Within r²SCAN+rVV10, InAs(111)A (F$\bar{4}$3m)/MgB$_4$(100) (Pnma) is found to have an interface separation energy of 0.821 J/m^2 and a minimum atom–atom distance between film and substrate of 2.64 Å.
Si$_3$N$_4$(10$\bar{1}$0) (P6$_3$/m)/Ba$_2$Bi$_2$O$_5$(10$\bar{1}$) (P2$_1$/c), lattice match 2 was studied in r²SCAN+rVV10, where its interface separation energy equals 2.32 J/m^2, its minimum atom–atom distance between film and substrate equals 1.61 Å and its interfacial dipole shift equals 3.81 eV.
CaCrO$_4$(101) (I4$_1$/amd)/Ca$_5$P$_3$O$_{12}$F(10$\bar{1}$1) (P6$_3$/m) was studied in r²SCAN+rVV10, where its interface separation energy equals 0.928 J/m^2, its minimum atom–atom distance between film and substrate equals 2.30 Å and its interfacial dipole shift equals -1.09 eV.
MgAg(100) (Pm$\bar{3}$m)/La$_2$SiO$_5$(100) (P2$_1$/c) was studied in r²SCAN+rVV10 (remark: this method failed a lab check: work of separation), where its interface separation energy equals 0.921 J/m^2.
Be(0001) (P6$_3$/mmc)/W(110) (Im$\bar{3}$m) was studied in r²SCAN+rVV10, where its interface separation energy equals 4.83 J/m^2, its minimum atom–atom distance between film and substrate equals 2.30 Å and its ΔΦ (Be relative to W) equals 0.473 eV.
Fm-3m ZrB12(111) on Fm-3m Cu(111), fit 2 was studied in r²SCAN+rVV10, where its interface separation energy equals 4.10 J/m^2, its minimum atom–atom distance between film and substrate equals 2.13 Å and its ΔΦ (ZrB$_{12}$ relative to Cu) equals 0.497 eV.
BaS(100) (Fm$\bar{3}$m)/BaGeF$_6$(10$\bar{1}$0) (R$\bar{3}$m) was studied in r²SCAN+rVV10, where its interface separation energy equals 0.268 J/m^2, its minimum atom–atom distance between film and substrate equals 2.83 Å and its interfacial dipole shift equals -0.297 eV.
Within r²SCAN+rVV10, Bi(0001) on Ta-terminated Ta$_2$N(10$\bar{1}$1) (ε-Fe2N structure) is found to have a work of interfacial separation per unit area of 2.72 J/m^2, a work of adhesion W$_{ad}$ (at most 2γ_metal) of 0.622 J/m^2, an angle of contact of 0 degrees and an interface spacing of 1.30 Å.